We ran HSE06 on a neutral Ni-on-B antisite in CaLaPt2Ni6B2 (space group P6/mmm) (36-atom cell, from the pure elements) (remark: doubtful: it includes the strain energy of another functional's geometry) and found that its formation energy is 3.7 eV. We ran PBEsol+DMFT on tetragonal TiAu12Ag3 (space group P4/mmm) and found that its largest lasting moment of a d shell in the paramagnet is 0.814 μB and its largest instantaneous moment of a d shell is 1.781 μB. When a (11-20)-oriented surface of rhombohedral Mo2Ru4CuAl (space group R-3m) (film thickness 4.3 Å) is calculated with PBEsol, the surface energy is 2.6 J/m². We ran r2SCAN on a tin-on-copper substitution in tetragonal CuAl2O4 (space group I41/amd) (on 1 of 4 sublattice sites) and found that its density of states within about 0.4 eV of the Fermi level is 0.296 states/eV per atom, its spin polarisation near the Fermi level is -75.30 %, its net spin moment of the cell is 1 μB and its largest spin moment on one atom is 0.311 μB. When tetragonal Ti3IrRh2 (space group P4/mmm) is calculated with HSE06, the density of states within about 0.2 eV of the Fermi level is 0.647 states/eV per atom. We ran r2SCAN on a (11-20)-oriented surface of rhombohedral CaAu2Al (space group R-3m) (film thickness 8.9 Å) and found that its surface energy is 1.0 J/m². When neutral titanium on the copper site in triclinic CuTiO3 (space group P-1) (30-atom simulation cell) is calculated with r2SCAN, the mean outward shift of the defect site's first shell of neighbours is -0.056 Å and the largest shift of a host atom is 0.388 Å. We ran r2SCAN on the (10-10) surface of TiPd2In (space group P63/mmc) (7.6 Å film) and found that its mean distance to the nearest neighbour is 2.672 Å, its distance between the film's outermost nuclei is 6.255 Å and its shortest distance between two atoms is 2.651 Å. When a (11-20)-oriented surface of rhombohedral MgCdTe2 (space group R3m) (film thickness 11.4 Å) is calculated with HSE06, the calculated band gap is 2.6 eV. We ran HSE06 on a neutral vacancy on the oxygen sublattice (next to 2 Ta) in trigonal K3TiTa2O9 (space group P-3m1) (30-atom supercell, elemental reference states) (remark: doubtful: it includes the strain energy of another functional's geometry) and found that its formation energy is -1.4 eV. When orthorhombic Rb2ZrBr3Cl3 (space group Fmm2) is calculated with SevenNet-0 (machine-learned potential), the volume is 34 Å³ per atom. When monoclinic K2HTiF7 (space group P21/m) is calculated with RS-DDH, the calculated widest gap near the Fermi level is 10.55 eV and the calculated gap between filled and empty levels is 10.55 eV. We ran HSE06 on a (10-10)-oriented surface of hexagonal Ti2NSb (space group P63/mmc) (film thickness 13.9 Å) and found that its density of states within about 0.2 eV of the Fermi level is 0.487 states/eV per atom. We ran PBEsol+SOC on a (11-20)-oriented surface of hexagonal BaPdAs (space group P-6m2) (film thickness 6.5 Å) and found that its work function is 3.2 eV. We ran PBEsol on a germanium-on-silicon substitution in triclinic Cu4NiSi2S7 (space group P1) (on 1 of 4 sublattice sites) and found that its density of states within about 0.4 eV of the Fermi level is 0.448 states/eV per atom, its spin polarisation near the Fermi level is -17.28 %, its net spin moment of the cell is 2.294 μB and its largest spin moment on one atom is 0.640 μB. When tetragonal La2CoPdC (space group P4/mmm) is calculated with r²SCAN-L, the density of states within about 0.4 eV of the Fermi level is 0.548 states/eV per atom. We ran PBEsol+SOC on a gold-on-nickel substitution in orthorhombic Mg2NiO4 (space group Imma) (on 1 of 8 sublattice sites) and found that its net spin moment of the cell is 0.901 μB, its largest spin moment on one atom is 0.297 μB and its largest orbital moment on one atom, in size is 0.015 μB. When a sheet of orthorhombic PbSnTe2 (space group Amm2) (thickness 1 layer) is calculated with LDA, the calculated smallest direct gap is 0.862 eV. We ran r2SCAN on orthorhombic WPt2Si3 (space group Pmc21) and found that its calculated band gap is 0.0 eV. When a neutral Ga vacancy in HfGaS (space group P4/nmm) (24-atom cell) is calculated with HSE06, the density of states within about 0.4 eV of the Fermi level is 0.226 states/eV per atom. When Li substituting for Au in Ta2AuAl (space group Immm) (1 in 9) is calculated with SevenNet-l3i5 (machine-learned potential), the substitution energy is 1.5 eV. We ran PET-OMAD-S (machine-learned potential) on orthorhombic BaCaCdPAs (space group Cmc21) and found that its bulk modulus is 44 GPa. We ran PBEsol on a (001)-oriented surface of orthorhombic TiCoAl (space group Cmcm) (film thickness 6.0 Å) and found that its work function is 4.2 eV. When the (010) surface of PtAuAg2 (space group C2/m) (4.2 Å film) is calculated with LDA, the calculated band gap is 0.0 eV.